First-principles data

Compound  Symmetry  Theory  Remark  Enthalpy of mixing ΔH_mix from the R-3 end members Li2ReCl6 and Li2ReBr6 [meV/atom]
Li2ReBr4Cl2  #2  PET-OMat-S (machine-learned potential)  not the ground state; doubtful: it includes the strain energy of another functional's geometry  0.608